Simulation summary

Task: estimate the r2SCAN molecular dynamics result for one impact of a neutral 5 eV Cl atom on rearranged NH2/NH-functionalized a-Si3N4 surface (normal incidence, impact line 1.12 Å from a N atom 4.2 Å below the top and 0.41 Å from a Si atom 5.2 Å below the top, slab at 0 K, at peak force on the projectile) (remark: one trajectory, not a mean; a learned potential made the glass).
Answer: force on the incident particle 5.4 eV/Å, distance between the projectile and the nearest H atom 2.01 angstrom, vertical distance of the projectile below the host's top atom (negative above it) 3.13 angstrom and kinetic energy of the projectile 1.24 eV